{"compound": "Au6PtIn", "space_group": "I4/mmm, #139", "method": "MS0", "mean density of states in a window of roughly ±0.2 eV centred on E_F [states/eV per atom]": 0.300}
{"compound": "Cu3Rh", "space_group": "I4/mmm, #139", "system": "applied [100]–[001] shear of +3.6%", "method": "PBEsol", "mean density of states in a window of roughly ±0.2 eV centred on E_F [states/eV per atom]": 0.705, "average Fermi velocity [10⁵ m/s]": 2.173, "E(ε) − E(0) [meV atom⁻¹]": 4.872, "stress in shear [GPa]": 3.562}
{"compound": "Os3Ge", "space_group": "Pm-3m, #221", "system": "in the unit cell of Fe3Ge", "method": "LDA", "mean density of states in a window of roughly ±0.2 eV centred on E_F [states/eV per atom]": 1.283, "average Fermi velocity [10⁵ m/s]": 3.746}
{"compound": "YFeIrSi2", "space_group": "I-4m2", "system": "-2% biaxial strain in the (001) plane", "method": "optB86b-vdW", "mean density of states in a window of roughly ±0.2 eV centred on E_F [states/eV per atom]": 0.509}
{"compound": "BiGa3Te2", "space_group": "I4/mmm, #139", "method": "vdW-DF3-opt1", "mean density of states in a window of roughly ±0.2 eV centred on E_F [states/eV per atom]": 0.375}
{"compound": "Al5Fe3", "space_group": "P4/mmm, #123", "method": "rMS-RPBEl", "remark": "doubtful: the average over energy may be far from the value at the Fermi level itself, and can even change the other way", "mean density of states in a window of roughly ±0.2 eV centred on E_F [states/eV per atom]": 0.477}
{"compound": "V4CrMn", "space_group": "P4/mmm", "system": "-1.2% biaxial strain in the (100) plane", "method": "r2SCAN", "mean density of states in a window of roughly ±0.2 eV centred on E_F [states/eV per atom]": 0.814, "⟨σ_∥⟩ (tension positive) [GPa]": -5.209}
{"compound": "LaLi5", "space_group": "F-43m", "method": "r2SCAN", "remark": "doubtful: the average over energy may be far from the value at the Fermi level itself, and can even change the other way", "mean density of states in a window of roughly ±0.2 eV centred on E_F [states/eV per atom]": 0.577}